compound, symmetry, method, formation energy [eV per atom]
monoclinic Ba4I3S, P2/c, r2SCAN+rVV10, -1.79
orthorhombic B7RuSc3, Cmcm, r2SCAN meta-GGA, -0.84
rhombohedral AgNa3S2, R-3c, HSE06 hybrid DFT, -0.93
Zn3BeSe4, I-42m, r2SCAN meta-GGA, -0.86
orthorhombic Pt3Si5Sr2, Ibam, r2SCAN meta-GGA, -0.85
Tl3PrS3, P21/m, HSE06 hybrid DFT, -1.09
orthorhombic BCTa2, Cmcm, r2SCAN meta-GGA, -0.73
TaNbB, Cmcm, r2SCAN+rVV10, -0.58
orthorhombic Cu2MgS3SeSi, Pmn21, r2SCAN meta-GGA, -0.79
MoN2, P-6m2, r2SCAN meta-GGA, -0.40
orthorhombic NbSi, Pnma, r2SCAN meta-GGA, -0.59
tetragonal AlGeHPr, P4/nmm, r2SCAN meta-GGA, -0.57